{"compound": "Rb3LuI6", "space_group": "P2_1/c", "method": "r²SCAN+rVV10", "magnetization M [Bohr magnetons per atom]": 0.00}
{"compound": "Br|Ge2Si3|H at +1% strain with 25×10¹² electrons per cm²", "method": "Quantum ESPRESSO (PBE, charged gate)", "energy-gap Stark shift [meV]": 165, "capacitive equivalent thickness [nm]": 1.52}
{"compound": "SrNb2O3(PO4)2", "space_group": "R32", "method": "DFT (r2SCAN)", "heat of formation [eV per atom]": -2.84}
{"compound": "CsPt2Zn2", "space_group": "I4/mmm", "system": "(001) slab", "method": "r²SCAN+rVV10", "surface energy [J/m²]": 0.59}
{"compound": "Ti–GaP(110) junction with 1 ML of MgS inserted at the interface", "method": "DFT (PBEsol)", "log₁₀ of the areal density of midgap states [per eV and cm²]": 13.65, "interfacial work of separation [J/m²]": 1.47}
{"compound": "LuY2Pt", "space_group": "Pna21", "method": "DFT (r2SCAN)", "crystal density [g/cm³]": 8.39, "decomposition energy ΔEd (compound minus competing phases) [meV/atom]": 24, "cohesion energy [eV per atom]": 5.32, "density of states at the Fermi level [per eV per atom]": 1.00}
{"compound": "CsLi2Cl3", "space_group": "I4/mmm", "method": "r²SCAN+rVV10", "heat of formation [eV per atom]": -2.19}
{"compound": "Os2TaAl", "space_group": "Fm-3m", "system": "(111) slab", "method": "DFT (r2SCAN)", "surface energy [J/m²]": 3.75}
{"compound": "crystal of SnSe grown at anion share 1 and a temperature of 550 °C, with sodium doping of 10^16.3 per cm³", "method": "Our DFT code (r²SCAN)", "remark": "in holes, at the solubility limit", "log₁₀(doping limit/cm⁻³)": 20.47}
{"compound": "Hf2S", "space_group": "P-3m1", "system": "(01-12) surface", "method": "DFT (r2SCAN)", "surface energy [J/m²]": 1.67}
{"compound": "ThTc2Si2", "space_group": "I4/mmm", "method": "DFT (r2SCAN)", "crystal density [g/cm³]": 9.04, "decomposition energy ΔEd (compound minus competing phases) [meV/atom]": -1, "cohesion energy [eV per atom]": 6.25, "density of states at the Fermi level [per eV per atom]": 0.89}
{"compound": "Se impurity in Al38Ga8In2N48 strained by +0.6%", "method": "HSE (32% exact exchange)", "energy referenced to the fully relaxed bulk binaries [meV per cation]": 28}